Computed values

Q: What does r2SCAN+rVV10 with HSE06 band edges give for Fm-3m RbCl(100) on Fd-3m Ge(100)?
A: The barrier height for holes going from RbCl to Ge is -3.77 eV and the barrier height for electrons going from Ge to RbCl is 1.85 eV.

Q: What does r2SCAN+rVV10 with HSE06 band edges give for TiO2(101) (I41/amd) on an orthorhombic Au2O3(010) substrate?
A: The barrier height for holes going from TiO2 to Au2O3 is -0.898 eV and the barrier height for electrons going from Au2O3 to TiO2 is 0.194 eV.

Task: estimate the r2SCAN+rVV10 with HSE06 band edges result for orthorhombic Al2TiO5(010) on a cubic GaSb(110) substrate.
Answer: barrier height for holes going from Al2TiO5 to GaSb -4.13 eV and barrier height for electrons going from GaSb to Al2TiO5 -0.0225 eV

Task: estimate the r2SCAN+rVV10 with HSE06 band edges result for Fdd2 PtF4(100) on Fd-3m Ge(100).
Answer: barrier height for holes going from PtF4 to Ge -1.92 eV and barrier height for electrons going from Ge to PtF4 0.715 eV